DFT results

Within mBEEF, SnTe (10-10) (P63/mmc) (t_film = 11.2 Å) is found to have an average DOS within approximately ±0.2 eV of the Fermi level of 0.194 states/eV per atom. Nb2Sn3 (001) (Cmce) (t_film = 14.2 Å) was studied in rev-vdW-DF2, where its average DOS within approximately ±0.2 eV of the Fermi level equals 0.645 states/eV per atom. Within HSE, Ru2Co3Ni2 (Cm) is found to have an average DOS within approximately ±0.2 eV of the Fermi level of 0.376 states/eV per atom, a spin polarization P close to the Fermi level of -27.52 % and a maximum atom-resolved spin moment of 2.270 μ_B. Within rMS-RPBEl, SrNiAs2 (100) (Cmcm) (t_film = 8.7 Å) is found to have an average DOS within approximately ±0.2 eV of the Fermi level of 0.489 states/eV per atom. LaRh2P2 (100) (P4/nmm) (t_film = 6.2 Å) was studied in r²SCAN, where its average DOS within approximately ±0.2 eV of the Fermi level equals 0.494 states/eV per atom. Nb3IrPt2 (P4/mmm) was studied in GGA-PBEsol, where its average DOS within approximately ±0.2 eV of the Fermi level equals 0.656 states/eV per atom, its Voigt–Reuss–Hill shear modulus equals 128.2 GPa, its Young's modulus E in the Hill approximation equals 331.1 GPa, its elastic stiffness constant C11 equals 486.1 GPa, its elastic stiffness constant C12 equals 115.2 GPa and its elastic stiffness constant C13 equals 176.2 GPa. Ti3CrRu4 (P4/mmm) was studied in HSEsol, where its average DOS within approximately ±0.2 eV of the Fermi level equals 0.255 states/eV per atom, its spin polarization P close to the Fermi level equals 31.85 % and its maximum atom-resolved spin moment equals 2.929 μ_B. Within HSE06+D3(BJ), Ti2PSe2 (R-3m) is found to have an average DOS within approximately ±0.2 eV of the Fermi level of 0.329 states/eV per atom. Within BEEF-vdW, Y5RuAg4 (P4/mmm) is found to have an average DOS within approximately ±0.2 eV of the Fermi level of 0.711 states/eV per atom. A slab model of the (0001) surface of V2Ru (parent-cubic {111} orientation, thickness of about 13 Å, with replacement of the outermost vanadium by tantalum) was studied in GGA-PBEsol, where its average DOS within approximately ±0.2 eV of the Fermi level equals 0.804 states/eV per atom. Ba2Pt6SiAs (11-20) (R-3m) (t_film = 10.0 Å) was studied in HISS, where its average DOS within approximately ±0.2 eV of the Fermi level equals 0.236 states/eV per atom. Zr2CoGa (010) (P21/m) (t_film = 7.5 Å) was studied in HSE, where its average DOS within approximately ±0.2 eV of the Fermi level equals 0.585 states/eV per atom. ordered Ta0.6Nb0.4C (010) (Immm) (t_film = 8.9 Å) was studied in BEEF-vdW, where its average DOS within approximately ±0.2 eV of the Fermi level equals 0.328 states/eV per atom. SrMgAu5 (I-4m2) was studied in rev-vdW-DF2, where its average DOS within approximately ±0.2 eV of the Fermi level equals 0.362 states/eV per atom. Within TASK, Sc2TiNbGe2 (001) (P-4m2) (t_film = 14.6 Å) is found to have an average DOS within approximately ±0.2 eV of the Fermi level of 0.510 states/eV per atom. The (11-20) surface of FeIr2Pd (R3m) (4.0 Å film) was studied in HSE, where its average DOS within approximately ±0.2 eV of the Fermi level equals 0.382 states/eV per atom, its spin polarization P close to the Fermi level equals 29.94 % and its maximum atom-resolved spin moment equals 3.504 μ_B.